First-principles data

amorphous Ga-Zn oxide (Ga:Zn = 2:1), Zn atom (bonded to 4 O; 3.71 Å from the defect) at an O vacancy (charge +2; the missing O was bonded to 2 Ga and 1 Zn; nearest metals Zn at 2.6 Å, Zn at 3.0 Å, Ga at 3.1 Å, Ga at 3.2 Å and Ga at 3.6 Å)
functional: LAK on r2SCAN geometries
remark: such values missed their lab check; a learned potential made the glass; the sign means little, as η is near 1
⁶⁷Zn NMR quadrupolar coupling parameter C_Q: -12.3 MHz

ditantalum carbide (Ta$_{2}$C) (space group P-3m1), B interstitial migration, highest saddle point for diffusion in the (001) plane, B coordinated by 2 Ta
functional: r2SCAN meta-GGA
lower vibrational energy ħω of B perpendicular to the migration path (host atoms fixed): 39 meV
energy ħω of the higher of the two B modes transverse to the diffusion path (frozen lattice): 143 meV

the reaction Ru(PhEt)(chd)* → Ru(cyclo[C(CH2CH2)CHCHCHCHCH])(chd)* + H* on Ru(10-15) precovered with 11.8 H per nm², 1.69 nm² cell, PhEt: ethylbenzene, chd: 1,3-cyclohexadiene
functional: harmonic transition-state theory on rev-vdW-DF2
remark: this method missed its lab check on clean surfaces' barriers; an adsorbate's ring lies on the surface, and has nearly left its metal; may be too fast, as any rise to the separated fragments isn't counted
log₁₀ of the forward rate constant k$_{f}$ (s⁻¹) at 200 °C: 4.5
log₁₀ of the forward rate constant k$_{f}$ (s⁻¹) at 300 °C: 5.8
log₁₀ of the forward rate constant k$_{f}$ (s⁻¹) at 400 °C: 6.8

gas-phase reaction SnCl$_{2}$ + CH$_{3}$CH$_{2}$OH → Sn(CH$_{3}$CH$_{2}$O)Cl + HCl
functional: r2SCAN-D4//ωB97X-D3(BJ)
enthalpy change of the reaction at 298 K: 46.6 kJ/mol

rutile germanium oxide (space group P4$_{2}$/mnm), Pd interstitial migration, path: the lowest for long-range travel along one line, charge 0
functional: GGA-PBEsol
remark: a rival form or path lies close; not checked against measurements
lowest principal component of the activation elastic dipole tensor, transition state minus the orientation average of the ground state (positive if the crystal expands): -4.8 eV
intermediate principal value of the saddle-point elastic dipole tensor relative to the orientation-averaged ground state (positive = expansive): 1.2 eV
largest eigenvalue of ΔP$_{ij}$ = P$_{ij}$(saddle) − ⟨P$_{ij}$(ground state)⟩ averaged over orientations (positive for lattice expansion): 4.9 eV

clean (111) surface of aluminum, W atom (bonded to 5 Cl, and to 4 Al of the surface) of intact adsorbed WCl5, surface coverage 0.91 nm⁻²
functional: r2SCAN ΔSCF on r2SCAN+rVV10 geometries
remark: its lab check passed, but had no case like this; may be in another magnetic state; its calibration, in a metal, may not carry over; less sure for a transition metal in a compound
E$_{B}$(W 4f7/2) (E$_{F}$ = 0, calibrated to one experimental line): 31.48 eV

the reaction HCHO* → HCO* + H* on Al/Cu-terminated θ-CuAl2(101)
functional: r2SCAN+rVV10//rev-vdW-DF2
remark: not checked against measurements; the surface itself rearranges
Δ$_{r}$E for separately adsorbed species: 0.35 eV

single Ge adatom on clean AlN(10-10)
functional: transition-state theory on PBEsol with r2SCAN+rVV10's prefactor
remark: the same calculation in r2SCAN+rVV10 missed its lab check on barriers; assumes that the spin changes freely along the path
jump rate per path along the easiest diffusion direction at 25 °C: 1.7e+07 s⁻¹
jump rate per path along the easiest diffusion direction at 100 °C: 1.9e+08 s⁻¹
jump rate per path along the easiest diffusion direction at 250 °C: 2.9e+09 s⁻¹
jump rate per path along the easiest diffusion direction at 400 °C: 1.3e+10 s⁻¹

O vacancy with 2 N in place of 2 O beside it near the interface of amorphous La$_{2}$O$_{3}$ on amorphous SiO$_{2}$, a-La$_{2}$O$_{3}$ side of interface 1, d = 0.5 Å
functional: TASK
remark: one site in one model; one charge is only metastable; involves a charge at which the stack's own anions bond to each other; the same calculation in HSE06 missed its lab check
+3/+2 CTL referenced to the VBM of amorphous La$_{2}$O$_{3}$: -0.39 eV

MoO$_{2}$I$_{2}$(ads) → MoO$_{2}$I(ads) + I(ads) on Mo(321) at a H precoverage of 10.8 nm⁻², in-plane cell area 1.11 nm²
functional: rev-vdW-DF2
remark: this method missed its lab check on clean surfaces' barriers; the layer rearranges into a higher form than its reference, and a lower one may exist
E$_{a}$,app (from the gas-phase reactant): -5.15 eV
transition-state destabilization relative to the clean surface, both energies referenced to the gas (positive = less stable): 1.72 eV

bare monoclinic-phase HfO$_{2}$ (-111) substrate, surface Hf atom (bonded to 6 O, and to O of the adsorbate; 1.3 Å below the adsorbate-free surface's top heavy atom) beside reacted SiMe3(OH) (split into C3H9OSi (on Hf) and H (on O)), surface coverage 0.76 nm⁻²
functional: r2SCAN ΔSCF on r2SCAN+rVV10 geometries
remark: its lab check passed, but had no case like this; its calibration, in a metal, may not carry over; other products may be lower; less sure for a transition metal in a compound
Hf 4f7/2 binding energy (referenced to the vacuum level of the adsorbate-free surface, calibrated to one measured line): 21.31 eV

copper (Cu) (space group Fm-3m), ordered alloy formed by replacing 1 out of every 16 Cu atoms with Pb, neutral Cu$_{15}$Pb cell of space group Im-3m, uniaxial tension along [110], other stress components relaxed
functional: r2SCAN meta-GGA
volume change at 10% tensile strain: 1.0 %

Si (Fd-3m) with Ti on 3.12% of the Si sites (1.5×10²¹ cm⁻³), periodic array of neutral dopants, at the undoped r2SCAN lattice, no spin-orbit coupling
functional: TASK on r2SCAN geometries
remark: not checked against measurements
average energy above the valence band maximum of the Ti d level in the conduction band: 1.79 eV
lower edge of the Ti d level in the conduction band relative to the VBM: 0.97 eV
upper edge of the Ti d level in the conduction band relative to the VBM: 2.83 eV
occupancy of the Ti d level in the conduction band: 0.0 %
Ti contribution to the Ti d-derived level in the conduction band: 60 %

bare (101) surface of anatase TiO$_{2}$, surface Ti atom (bonded to 5 O, and to Cl of the adsorbate; 0.6 Å below the adsorbate-free surface's top heavy atom) beside reacted SiHCl3 (split into Cl2HSi (on O and Ti) and Cl (on Ti)), surface coverage 0.86 nm⁻²
functional: PBEsol ΔSCF on r2SCAN+rVV10 geometries
remark: its lab check passed, but had no case like this; other products may be lower; less sure for a transition metal in a compound
Ti 2p3/2 core-level shift with respect to the substrate line: 0.16 eV

tantalum disilicide (TaSi$_{2}$) (space group P6$_{2}$22), B interstitial, P_B$_{2}$H$_{6}$ = P_H$_{2}$ = 1 bar, solid solution only, compounds not considered
functional: r2SCAN meta-GGA
remark: not checked against measurements
log₁₀ c$_{eq}$ (dissolved B atoms per host atom, T = 100 °C): -15.9
log₁₀ c$_{eq}$ (dissolved B atoms per host atom, T = 400 °C): -6.8
log₁₀ c$_{eq}$ (dissolved B atoms per host atom, T = 800 °C): -2.4

amorphous Ga-Zn oxide (Ga:Zn = 1:1), Ga atom (bonded to 5 O; 3.95 Å from the defect) at an O vacancy holding one H (charge +1; as H on metal; the missing O was bonded to 1 Ga and 3 Zn; nearest metals Zn at 2.0 Å, Zn at 2.0 Å, Ga at 2.1 Å, Zn at 2.1 Å and Ga at 3.2 Å)
functional: HSE06 on r2SCAN geometries
remark: such values missed their lab check; a learned potential made the glass
gallium-71 quadrupolar coupling C_Q: 11.7 MHz

fluorinated w-ZnO(10-10), 11.9 F nm⁻², surface Zn atom (bonded to 2 O and 2 F, and to F of the adsorbate; 2.7 Å below the adsorbate-free surface's top heavy atom) beside reacted HF (split into F (on Zn) and H (on O)), surface coverage 0.75 nm⁻²
functional: r2SCAN on r2SCAN+rVV10 geometries
remark: the surface is metastable, as it has a lower form; other products may be lower
ground-state Bader charge of Zn: 1.40 e
q$_{Bader}$(Zn) with the core hole (hole charge included): 2.02 e

amorphous SiO2 with 4.1 OH per nm², etch step (*O)2SiF2 + Cl2(g) → (*O)SiClF2 + *OCl (Cl2 breaking the Si-O back bond; once the site has reacted with 1 HF), at the Si that starts bonded to F at 1.57, F at 1.58, O at 1.60 and O at 1.61 Å, whose 1.60 Å bond breaks, 1.45 nm² cell
functional: HSE06-D3(BJ)//r2SCAN+rVV10 with a ωB97M-V cluster correction
remark: not checked against measurements; one patch of a glass that a learned potential made; one site of one small amorphous model; the surface is metastable, as it has a lower form
pre-reaction adsorption energy (negative = favorable): -0.47 eV
ΔE (separated reactants → product): 1.15 eV

interstitial O near the a-SiO$_{2}$/a-InGaZnO$_{4}$ interface, InGaZnO$_{4}$ (amorphous), 4.7 Å in from interface 1, first coordination shell 1 In + 1 O + 1 Zn at defect charge +2 vs. 1 Ga + 1 In + 1 Zn at -2
functional: HSE06 hybrid DFT
remark: one site in one model; shallow levels aren't counted; its depth differs with its charge
lowest-formation-energy charge state with the Fermi level at the valence band edge of amorphous InGaZnO$_{4}$: 2 e
defect charge state with the Fermi level at the conduction band edge of amorphous InGaZnO$_{4}$: -2 e

ZnSe (F-43m) with I on 6.25% of the Se sites (1.4×10²¹ cm⁻³), periodic array of neutral dopants, at the undoped r2SCAN lattice, no spin-orbit coupling
functional: r2SCAN meta-GGA
remark: not checked against measurements
dopant scattering strength for electrons 1.25 eV from the band edge at scattering vector 1.11 Å⁻¹, as rms matrix element times cell volume: 29 eV Å³

adsorption of NH$_{2}$ on InP(100)-(2×2) with P–P dimers, each bonded to one H, non-dissociative adsorption, θ = 0.72 nm⁻²
functional: r2SCAN+rVV10
remark: not checked against measurements; a self-trapped state could be lower; the gap nearly closes, so it's sensitive to the cell and method; at best metastable, as a reacted form is lower in r2SCAN+rVV10
adsorption energy E$_{ads}$ (negative = exothermic): -1.47 eV

elementary step CHCHCCHCH$_{2}$CHC* + * → CCHCH$_{2}$CHCCHC* + H* on Pt(111)
functional: RPBE//rev-vdW-DF2
remark: not checked against measurements
Δ$_{r}$E for separately adsorbed species: 0.31 eV

near-interface oxygen interstitial in a-Al$_{2}$O$_{3}$/bixbyite-In$_{2}$O$_{3}$(001), 2.7 Å into the amorphous Al2O3 from interface 2, bonded to 1 Al + 1 In + 1 O at charge +2, bonded to 3 Al at charge -2
functional: r2SCAN meta-GGA
remark: one site in one model; the glass itself may hold the carrier; not converged with the cell's size; its depth differs with its charge; the same calculation in HSE06 missed its lab check
ε(+2/0) − E$_{VBM}$ of bixbyite In$_{2}$O$_{3}$: 0.54 eV

titanium diboride (TiB$_{2}$) (space group P6/mmm), vacancy-mediated migration of La, at a Ti lattice site with a paired Ti vacancy, rich limits bounded by the pure elements or by spontaneously forming vacancies, no competing compounds included
functional: RPBE on r2SCAN geometries
remark: the same calculation in r2SCAN missed its lab check; may not be converged with the cell's size; diffusion in real samples may be far faster
diffusion activation energy at the equilibrium vacancy concentration under Ti-rich conditions: 10.13 eV
diffusion activation energy at the equilibrium vacancy concentration under B-rich conditions: 7.02 eV